According to DFT-LDA, rhombohedral As3B2In2P (No. 160) has a DOS within ~0.2 eV of E_F of 0.190 states/eV per atom.
At the GGA-PBE level, monoclinic Co2Au2In3Al3 intermetallic (No. 6) (remark: doubtful) shows a DOS within ~0.2 eV of E_F of 0.349 states/eV per atom.
At the r2SCAN meta-GGA level, tetragonal Sc2Au2Sn intermetallic (No. 127) shows a DOS within ~0.2 eV of E_F of 0.369 states/eV per atom.
According to TPSS, rutile vanadium dioxide has a DOS within ~0.2 eV of E_F of 0.479 states/eV per atom, a near-E_F spin polarization of 100 % and a maximum local spin moment of 0.886 μB.
According to TPSS, cubic Ti2MnSn intermetallic (No. 225) (remark: doubtful) has a DOS within ~0.2 eV of E_F of 1.262 states/eV per atom and a mean Fermi speed of 1.723 10⁵ m/s.
According to GGA-PBE, L10 PtZn ((001) in-plane biaxial strain of +2%) has a DOS within ~0.2 eV of E_F of 0.203 states/eV per atom, a mean Fermi speed of 10.99 10⁵ m/s and a mean in-plane stress (negative in compression) of 2.840 GPa.
According to WC, monoclinic PtPd4CoSi3 (platinum palladium cobalt silicide) (No. 6) has a DOS within ~0.2 eV of E_F of 0.457 states/eV per atom, a near-E_F spin polarization of -41.55 % and a maximum local spin moment of 0.885 μB.
At the GGA-PBEsol level, Cu2Sb-type manganese aluminum germanide (No. 129) (uniaxial [001] strain of -3%) shows a DOS within ~0.2 eV of E_F of 0.607 states/eV per atom, a near-E_F spin polarization of -63.54 %, a maximum local spin moment of 1.656 μB, an energy difference ΔE with respect to the unstrained lattice of 9.828 meV per atom and a uniaxial stress σ (positive in tension) of -7.166 GPa. In experiments on unstrained MnAlGe (Cu2Sb type, P4/nmm), the ordered moment is 1.7 μB (for Mn, M(I) site).
According to PBE+D3(BJ), hexagonal ReS2Se2Ti (No. 187) ((0001) in-plane biaxial strain of -0.75%) has a DOS within ~0.2 eV of E_F of 0.720 states/eV per atom, a near-E_F spin polarization of 44.89 %, an energy difference ΔE with respect to the unstrained lattice of 1.277 meV per atom and a mean in-plane stress (negative in compression) of -1.061 GPa.
According to r2SCAN+rVV10, trigonal ordered Sn0.5Ge2.5C (No. 156) has a DOS within ~0.2 eV of E_F of 0.338 states/eV per atom.
At the r2SCAN meta-GGA level, NiBi (Fm-3m) shows a DOS within ~0.2 eV of E_F of 0.628 states/eV per atom and a mean Fermi speed of 8.937 10⁵ m/s.
At the r2SCAN meta-GGA level, hexagonal BInN2 (No. 187) (using the GaBN2 cell parameters) shows a DOS within ~0.2 eV of E_F of 0.158 states/eV per atom and a mean Fermi speed of 3.589 10⁵ m/s.